Computed values

When Zr2InBiTe2 in P-4m2 is calculated with MACE-MPA-0 (machine-learned potential), the formation enthalpy is -0.6 eV/atom.